{"compound": "amorphous InGaZnO4 with a low mass density of 5.53 g cm⁻³", "system": "In atom (with a share of the trapped electrons; neighbours O at 2.17, 2.22, 2.23 and 2.27 Å; nearest metal Ga at 2.73 Å; 1.53 Å from the defect) at an O vacancy (charge 0; the missing O was bonded to 2 In and 1 Ga; nearest metals In at 1.5 Å, Ga at 1.7 Å, In at 2.5 Å, Zn at 3.2 Å and In at 3.5 Å)", "method": "LAK ΔSCF on r²SCAN geometries", "remark": "not checked against measurements; a learned potential made the glass", "In 3d binding energy relative to the average for indium in the defect-free film [eV]": -0.21}